- Ce2UAs2N2 (C2/m): DFT-r2SCAN mean Bader basin volume (Ce) 20.0 Å³, mean Bader basin volume (U) 17.7 Å³, mean Bader basin volume (As) 30.4 Å³, mean Bader basin volume (N) 13.9 Å³
- Rh2VGe (Cmcm, No. 63): DFT-r2SCAN field gradient Vzz (Ge) 10.8 ×10²¹ V/m², field gradient's asymmetry (Ge) 0.40, quadrupole coupling size (Ge) 51.3 MHz, highest NQR line (Ge) 8.43 MHz